DFT results

According to r²SCAN+SOC, InCr2Sc6S3 (space group C2/m, no. 12) (remark: not the ground state) has a density of states within about 0.4 eV of the Fermi level of 0.596 states/eV per atom, a largest spin moment on one atom of 3.993 μB and a largest orbital moment on one atom, in size of 0.016 μB.